First-principles data

We ran r2SCAN+rVV10 on orthorhombic AlN₂O₆F (Fdd2) and found that its magnetic moment per atom is 0.00 μB/atom.

We ran r2SCAN on quartz-type BPO₄ and found that its D_calc is 3.06 g/cc, its ΔE vs. competing phases is 27 meV per atom and its cohesive energy (E_coh) is 5.94 eV/atom. In experiments on it, the density is 3.05 g/cm³ (quartz type, sink-float).

We ran r2SCAN+rVV10 on hexagonal Pb₃Y₅ (P6₃/mcm) (remark: the magnetic order is undecided) and found that its maximum local magnetic moment is 0.04 μB, its saturation magnetization is 0.02 T, its absolute value of the spin polarization at EF is 0.00 % and its min(E_non-FM) − EFM is 0.1 meV per magnetic atom.

When tetragonal Pt₃NiMn₄ (112) (I4/mmm) is calculated with r2SCAN, the surface formation energy is 2.12 J m-2.